First-principles data

ωB97M-V//ωB97X-D3(BJ) gives the gas-phase dissociation GeCl3(OSiMe3)⁻ → GeCl3 + OSiMe3⁻ (remark: not checked against measurements) a dissociation energy at 0 K of 3.17 eV. rev-vdW-DF2 gives CH2CCH* on Ru(10-11) (remark: this method missed its lab check) a ΔE_form (ref. CH4(g) and H2(g)) of 1.94 eV. transition-state theory on optB88-vdW//r2SCAN+rVV10 gives the reaction [CHO2]* + HfCl4 → Cl* + [CHO2]HfCl3 at a full inhibitor layer of HCOOH (bound by HCOOH + NH2* → CHO2* + NH3; 4.3 per nm²) on a-Si3N4 slab terminated by NH2 (4.3 nm⁻²) and NH (4.3 nm⁻²) (1.16 nm² cell, gas at 10 Pa) (remark: not checked against measurements; its edge-sharing tetrahedra may be unusually reactive; one patch of a glass that a learned potential made; the slab has a lower form; with estimated vibrations) a log10(r_net / s⁻¹) per site at 150 °C, competing reactions neglected of -13.3, a log10(r_net / s⁻¹) per site at 250 °C, competing reactions neglected of -8.5 and a log10(r_net / s⁻¹) per site at 350 °C, competing reactions neglected of -5.7. HSE06 hybrid DFT predicts that interstitial Fe in 4H-SiC (space group P63mc) (4H polytype, charge +1, spin 3/2, about C3v symmetry, nucleus: C with 4 Si at 1.89 to 1.94 Å and 1 Fe at 2.36 Å, 2.36 Å from the atom with the most spin, mean of 3 alike) has a smallest-magnitude principal component of the carbon-13 HFC tensor of 10.5 MHz, an intermediate-magnitude principal value of the ¹³C hyperfine tensor of 10.6 MHz, a largest-magnitude principal value of the ¹³C hyperfine tensor of 17.3 MHz and a core-polarization contribution to the ¹³C isotropic hyperfine coupling constant of -0.82 MHz.